DFT results

Task: estimate the PBE+D3(BJ) result for Bi$_3$SbSe$_3$Te$_3$ (R3m, no. 160) (+1.5% shear deformation between [11-20] and [1-100]).
Answer: mean NN distance 2.976 angstrom, smallest first-neighbour distance of bismuth 2.884 angstrom and longest center-to-vertex distance in the Bi coordination polyhedron 3.205 angstrom

Task: estimate the SevenNet-0 (machine-learned potential) result for SrPbTi2O6 (Fm-3m) (remark: without LO-TO splitting).
Answer: top zone-centre optical mode 784 cm^-1

Q: What does r2SCAN give for AuH$_4$BiO$_4$ (P2/m, no. 10) (remark: doubtful: it includes the strain energy of another functional's geometry)?
A: The formation energy is -0.89 eV/atom.

Q: What does PBE give for ZrHfO4 (P-4m2) (+2% biaxial strain in the (001) plane) (remark: without LO-TO splitting)?
A: The top zone-centre optical mode is 614 cm^-1.

Q: What does PBE give for CsPbClBr2 (P4/mmm) (remark: doubtful: it includes the strain energy of another functional's geometry)?
A: The formation energy is -1.41 eV/atom.

Task: estimate the PBEsol result for ordered Ge$_{0.75}$Si$_{0.25}$ (C2/m, no. 12) ((001)-plane biaxial strain: -3%).
Answer: lowest Γ-point phonon frequency excluding acoustic modes (imaginary reported as negative) 38.43 cm^-1

Q: What does PBEsol give for WMoTiSi$_3$ (Amm2, no. 38)?
A: The mean density of states in a window of roughly ±0.2 eV centred on E$_F$ is 0.159 states/eV per atom.

Q: What does PBE+U give for Sr$_3$CrMn$_2$O$_9$ (R3m, no. 160)?
A: The formation energy is -2.50 eV/atom.

Task: estimate the r2SCAN result for Ta$_2$W$_3$N$_5$ (Cm, no. 8) ((010)-plane biaxial strain: +1.5%).
Answer: volume 10.7 Å3/atom

Q: What does PBEsol give for CSi$_{15}$ (Amm2, no. 38)?
A: The volumetric mass density is 2.413 g/cm^3, the mean NN distance is 2.245 angstrom, the cell length a is 3.752 angstrom, the b-axis length is 7.528 angstrom, the unit cell dimension c is 21.12 angstrom and the ⟨d⟩ from the C site to its 4 NNs is 2.039 angstrom.

Q: What does PET-MAD-S 1.6 (machine-learned potential) give for RbTlF$_4$ (P4/mbm, no. 127)?
A: The lowest Γ-point phonon frequency excluding acoustic modes (imaginary reported as negative) is -105.1 cm^-1.

Task: estimate the WC result for NbCrN$_2$ (Pmm2, no. 25).
Answer: mean density of states in a window of roughly ±0.2 eV centred on E$_F$ 0.457 states/eV per atom and average Fermi velocity 2.698 10⁵ m/s

Q: What does PET-MAD-S 1.6 (machine-learned potential) give for Sn5Ge3C2 (Cm)?
A: The G$_H$ is 29.95 GPa, the VRH-averaged elastic modulus E is 77.88 GPa, the ν$_H$ is 0.300, the H$_V$ (empirical estimate) is 4.522 GPa, the isotropic aggregate V$_P$ is 4.148 km s⁻¹ and the shear sound speed (polycrystalline) is 2.216 km s⁻¹.

Q: What does LDA give for TiV$_2$NbO$_8$ (Pm, no. 6)?
A: The mean density of states in a window of roughly ±0.4 eV centred on E$_F$ is 0.352 states/eV per atom, the DOS spin polarization near E$_F$ is 40.60 % and the highest spin magnetic moment among all atomic sites is 1.202 Bohr magnetons.

Q: What does PBE+D3(BJ) give for LiGaNCl (R3m, no. 160)?
A: The volume is 13.2 Å3/atom.

Q: What does r2SCAN+rVV10 give for TiAsCl (P3m1) (remark: doubtful)?
A: The electron band mass is 5.28 m₀.